Simulation summary

PBEsol on HSE06 geometries predicts that a Cl-on-C substitution adjacent to a Ga-on-Si substitution (Cl_C–Ga_Si) in 4H-SiC (4H polytype, charge +1, spin 1/2, on the hexagonal site of C and the hexagonal site of Si, about Cs symmetry, nucleus: C with 4 Si at 1.83 to 1.91 Å, 1.83 Å from the atom with the most spin) has an isotropic ¹³C hyperfine coupling constant of 23.8 MHz, an anisotropic ¹³C HFC A_aniso (A∥ = A_iso + 2A_aniso) of 1.37 MHz and a N↑ − N↓ in the atom's Voronoi cell of 0.027 electrons.